Computed values

[PBEsol] CuAlTe2 [I-42d], Mn substituting for Al, 1 in 10 (remark: doubtful): energy of substitution = 1.21 eV
[PET-OMat-S (machine-learned potential)] Pb₃CdTe₄ [Cmmm], Ag on the Pb site (AgPb) (site 2 of 2), 1 in 12: energy of substitution = 0.93 eV
[MACE-MPA-0 (machine-learned potential)] V₃Mo₃B₄ [C2], Ti on the vanadium site (Ti(V)) (6-fold site), 1 in 9: energy of substitution = -0.27 eV
[r²SCAN] SrZnC2N4 [P21/m], Se substituting for N (site 2 of 3), 1 in 16 (remark: doubtful: the cell isn't fully relaxed): energy of substitution = 2.55 eV